Computed values

Within HSE06, interstitial O in wurtzite ZnO (P63mc) (in its lowest form at each charge) (remark: not checked against measurements) is found to have a lowest principal value of the elastic dipole (positive if it expands the crystal) (charge +1, Fermi level at the valence band top) of 11.1 eV, a middle principal value of the elastic dipole (positive if it expands the crystal) (charge +1, Fermi level at the valence band top) of 12.9 eV and a highest principal value of the elastic dipole (positive if it expands the crystal) (charge +1, Fermi level at the valence band top) of 15.4 eV.
Within ωB97M(2)//PBE0-D3(BJ), the gas-phase reaction [La(SMe)3]2 → 2 La(SMe)3 (remark: not checked against measurements) is found to have a dissociation enthalpy at 298 K of 292.1 kJ/mol.
Within transition-state theory on rev-vdW-DF2//r²SCAN+rVV10, aniline adsorbed on Ru(0001), with a quarter layer of O in hcp hollows (2×2) (1.01 nm² cell, gas at 10 Pa) (remark: not checked against measurements) is found to have a log10 of the equilibrium fractional coverage by the intact molecule, ignoring reactions (250 °C) of -0.2.
Within ωB97M-V//ωB97X-D3(BJ), gaseous WO(NMe2) (name: (dimethylamido)oxotungsten) (remark: a ground state's spin is unsure) is found to have a W 6s share of the extra electron's orbital in the relaxed anion of 63 %, a W 5d share of the extra electron's orbital in the relaxed anion of 25 %, a share of the extra electron's orbital in the relaxed anion that lies outside the free atoms' occupied shells of 6 % and a root-mean-square radius of the extra electron's orbital in the relaxed anion of 2.1 Å.
An O atom (neighbours Ga at 1.85 Å (which has 3 O), Zn at 1.92 Å (4 O), In at 2.14 Å (6 O); 3.21 Å from the defect) at an O vacancy (charge +1; the missing O was bonded to 1 Ga and 2 Zn; nearest metals Zn at 1.8 Å, Ga at 1.9 Å, Zn at 2.3 Å, Zn at 3.5 Å and Zn at 3.6 Å) in amorphous In-Ga-Zn oxide (In:Ga:Zn = 1:1:4) was studied in HSE06 on r²SCAN geometries (remark: a learned potential made the glass; this form is never the stable one in HSE06), where its net s spin on the atom (in its PAW sphere) equals 0.003 electrons and its net p spin on the atom (in its PAW sphere) equals 0.051 electrons.
layered hexagonal (held flat) AlN with B on 8.33% of the cation sites (clamped to the wurtzite phase's (0001) plane at -3% biaxial strain, one quasi-random Al44B4N48 cell) was studied in PBEsol (remark: the same calculation in HSE06 missed its lab check), where its theoretical band gap (counting any defect levels) equals 3.7 eV.
the gas-phase ion-pair formation e⁻ + Rh(C5Me5) → Rh⁻ + C5Me5⁺ + e⁻ was studied in r²SCAN-D4//ωB97X-D3(BJ) (remark: not checked against measurements; an atom's spin-orbit lowering may be too small), where its thermochemical threshold energy at 0 K equals 8.50 eV.
dissociative electron attachment to gas-phase CoCl producing Co⁻ and Cl was studied in B2GP-PLYP-D3(BJ)//ωB97X-D3(BJ) (remark: not checked against measurements; the double hybrid and the other functionals disagree; spin-contaminated; an electronic state is unsure), where its thermochemical threshold energy at 0 K equals 2.37 eV.
Within LAK on r²SCAN geometries, a Zn atom (bonded to 4 O; 3.90 Å from the defect) at an O vacancy (charge 0; the missing O was bonded to 1 In and 3 Zn; nearest metals In at 1.5 Å, Zn at 1.8 Å, Zn at 1.9 Å, Zn at 2.6 Å and Zn at 3.0 Å) in amorphous In-Ga-Zn oxide (In:Ga:Zn = 5:1:6) (remark: such values missed their lab check; a learned potential made the glass) is found to have a quadrupole coupling C_Q of ⁶⁷Zn of 26.8 MHz.
(cyclopentadienyl)tris(dimethylamido)hafnium adsorbed on a full inhibitor layer of butyltrihydroxysilane (bound by Si(nBu)(OH)3 + NH2* → SiC4H11O3* + NH3; 3.4 per nm²), less one molecule per cell, on amorphous Si3N4 surface with 4.3 NH2 nm⁻² and 4.3 NH nm⁻² (lateral cell area: 1.16 nm²) was studied in ωB97M-V//r²SCAN+rVV10 (remark: not checked against measurements; one patch of a glass that a learned potential made; the reference layer relaxed to a lower form; the slab has a lower form), where its molecular adsorption energy (negative if bound) equals -1.23 eV.
gaseous SnF3⁺ (singlet, cation of: tin trifluoride) was studied in ωB97X-D3(BJ), where its Hirshfeld charge on the Sn atom equals 1.40 e and its Hirshfeld charge on each F atom equals -0.13 e.
Hf(NMe2)4 adsorbed on Mo(110), with half a layer of O in threefold hollows (2×1) (coverage 0.89 per nm², reacted: split into HfC6H18N3 (on Mo and O) and C2H6N (on Mo), 1 Hf-N bond opened) was studied in rev-vdW-DF2 (remark: not checked against measurements; other products may be lower), where its reactive adsorption energy from the gas (negative if exothermic) equals -3.28 eV.
ScAl(110) (CsCl structure type) with a single Cl atom adsorbed per surface supercell (periodic surface cell of 128 Å²) was studied in r2SCAN (remark: the bare face reconstructs in this cell), where its mean Sc-Cl bond length between added atoms and the substrate equals 2.53 Å.
Within PBEsol, In-substituted wurtzite AlN (8.33% cation-site substitution) ((0001) epitaxial film, -3% biaxial strain, alloy modeled by one Al44In4N48 SQS) (remark: the same calculation in r2SCAN+rVV10 missed its lab check) is found to have an optical permittivity perpendicular to c of 4.68 and an optical permittivity along c of 5.00.
Within PBEsol, a single Rh adatom at an A step (with a square microfacet), with Sn in every second site of its edge, of Rh(111) (remark: the same calculation in r2SCAN+rVV10 missed its lab check on barriers; the added element's arrangement is assumed) is found to have a hopping barrier on the upper terrace of 0.132 eV, a hopping barrier along the step's foot of 0.703 eV, a barrier for descending the step by a hop, from its upper edge of 1.002 eV, a Ehrlich-Schwoebel barrier by a hop (descent saddle less terrace saddle) of 0.866 eV, a barrier for descending the step by exchange, from its upper edge of 0.166 eV and a Ehrlich-Schwoebel barrier by exchange (descent saddle less terrace saddle) of 0.029 eV.
CSi (P6_3mc, no. 186) (4H polytype, pure shear stress on the (0001) plane in the [2-1-10] direction) was studied in r2SCAN, where its volume change (at 21% shear strain) equals -0.5 %, its volume change (at 24.5% shear strain) equals -0.7 %, its volume change (at 28% shear strain) equals -1.1 %, its volume change (at 31.5% shear strain) equals -1.6 %, its volume change (at 33.2% shear strain) equals -1.9 % and its volume change (at 34.1% shear strain) equals -2.1 %.